Computed values

* Mg₃ZrRh₄ (P4/mmm, no. 123): r²SCAN formation energy from the elements -0.71 eV per atom
* Al4Te4BrClI2 (P1): HSE06+D3(BJ) formation energy from the elements -0.85 eV per atom
* Cd₃S₂Se (P31m, no. 157): r²SCAN formation energy from the elements -0.80 eV per atom
* ordered CuBS₁.₅Se₀.₅ (C2, no. 5): PET-OMat-S (machine-learned potential) formation energy from the elements -0.28 eV per atom
* Be2Zn3S3Te2 (R3m): r²SCAN+SOC (remark: doubtful: it includes the strain energy of another functional's geometry) formation energy from the elements -0.73 eV per atom
* Ti₂NbAl₃ (P6̄m2, no. 187): PBEsol formation energy from the elements -0.23 eV per atom
* Nb2WAlC2 (P63mc): LDA formation energy from the elements -0.47 eV per atom
* Ti₃LiAl₂ (Cmmm, no. 65): PBEsol formation energy from the elements -0.15 eV per atom
* CaZrO₃ (R3̄c, no. 167): TM formation energy from the elements -3.38 eV per atom [expt.: CaZrO3 (Pnma): formation enthalpy = -1765.2 kJ/mol, or -3.6591 eV/atom (298 K)]
* BaLaAg₂Sn₂ (P3̄m1, no. 164): PBEsol formation energy from the elements -0.61 eV per atom
* TaMo2S2Se4 (P3m1): HSE06 (remark: doubtful: it includes the strain energy of another functional's geometry) formation energy from the elements -0.64 eV per atom
* Ti2WPd3Ge3 (Amm2): r²SCAN formation energy from the elements -0.43 eV per atom
* Ga2B3P5 (Imm2): PBEsol formation energy from the elements -0.26 eV per atom
* Zn₆S₂SeTe₃ (P3m1, no. 156): r²SCAN+D3(BJ) formation energy from the elements -0.68 eV per atom
* Ge7S5SeTe (R3m): PBEsol formation energy from the elements -0.24 eV per atom
* ordered In₀.₅Al₀.₂₅Ga₀.₂₅Sb₀.₂₅As₀.₇₅ (Cm, no. 8): PBEsol formation energy from the elements -0.21 eV per atom
* Ag3TaSSe3 (R3m): TM (remark: doubtful: it includes the strain energy of another functional's geometry) formation energy from the elements -0.33 eV per atom
* Sn2O3 (R-3): LDA (remark: doubtful: it includes the strain energy of another functional's geometry) formation energy from the elements -1.77 eV per atom
* ordered In₀.₂Ga₀.₈As₀.₄Sb₀.₆ (Imm2, no. 44): HSE06 formation energy from the elements -0.29 eV per atom
* ordered Zn₀.₅Cd₀.₅Al₂O₄ (C2/m, no. 12): r²SCAN formation energy from the elements -2.63 eV per atom
* Rb2HfCl2Br4 (C2/m): PET-MAD-S 1.6+D3(BJ) (machine-learned potential) formation energy from the elements -2.17 eV per atom
* Au₂SiSb (R3m, no. 160): r²SCAN-L formation energy from the elements 0.19 eV per atom
* Sc₂O (P3̄m1, no. 164): r²SCAN formation energy from the elements -2.11 eV per atom
* ordered Ta₁.₅Nb₀.₅HfC₃ (P3m1, no. 156): OFR2 formation energy from the elements -0.88 eV per atom